Simulation summary

CdInPSe (No. 160) / r2SCAN / length of lattice vector a: 4.230 Å / unit cell dimension c: 21.06 Å / density: 5.148 g/cm3 / mean distance to the closest neighbouring atom: 2.573 Å